When MnSbO4 (I41md) is calculated with r2SCAN+rVV10, the maximum local moment m_max is 3.41 Bohr magnetons, the saturation magnetic polarisation J_s is 0.71 T, the magnitude of the spin polarisation P at the Fermi energy is 100 % and the energy gain of the FM state over the most stable alternative spin configuration is 53 meV per magnetic atom.
When PbPoS3 (Pnma) is calculated with r2SCAN+rVV10, the mean atomic volume is 26 Å³/atom.
We ran GGA-PBE on LaHfSbO6 (P-31c) and found that its ΔH_f is -2.7 eV atom⁻¹.
We ran r²SCAN on Zr5Pt3Be (P63/mcm) and found that its mean atomic volume is 19 Å³/atom.
We ran DD-r2SCANH on vanadium pentoxide (V2O5) (C2/m) and found that its offset of the lowest direct gap above the band gap computed with DD-r²SCANH is 0.01 eV.
When rhodium hexafluoride (RhF6) (Im-3m) is calculated with r²SCAN, the maximum local moment m_max is 1.34 Bohr magnetons, the saturation magnetic polarisation J_s is 0.00 T and the energy gain of the FM state over the most stable alternative spin configuration is -1 meV per magnetic atom.
When O3-type sodium chromite is calculated with r2SCAN+U+rVV10, the maximum local moment m_max is 2.44 Bohr magnetons, the saturation magnetic polarisation J_s is 0.00 T and the energy gain of the FM state over the most stable alternative spin configuration is -22 meV per magnetic atom.
When SmPd2Sn (P63/mmc) is calculated with GGA-PBE, the mean atomic volume is 21 Å³/atom.